DFT results

crystal & symmetry & functional & remark & formation energy [eV/atom] \\
\hline
tetragonal Cu3BiSe4 & I-42m & r2SCAN & - & -0.23 \\
hexagonal Sc3Ir2In3 & P-62m & mBEEF & doubtful: it includes the strain energy of another functional's geometry & -0.73 \\
monoclinic Al6AsP2Sb3 & C2/m & PET-OMAD-S (machine-learned potential) & - & -0.15 \\
orthorhombic CsRbCaBrI3 & Imm2 & PET-MAD-S 1.6 (machine-learned potential) & - & -2.04 \\
cubic LiTaRuPb & F-43m & PBEsol & - & -0.06 \\
cubic HfPtCuZn & F-43m & PBEsol & - & -0.55 \\
ScRhCu2 & I4/mmm & LDA & - & -0.47 \\
rhombohedral Mg3ZnSTe3 & R3m & AM05 & doubtful: it includes the strain energy of another functional's geometry & -0.78 \\
SrMgAl & P4/nmm & r2SCAN & - & -0.18 \\
trigonal SrGaAs & P3m1 & r2SCAN & - & -0.84 \\
Mo2IrRh & P4/mmm & r2SCAN & - & -0.26 \\
rhombohedral Sc2In2N & R-3m & MACE-MPA-0 (machine-learned potential) & - & -0.92 \\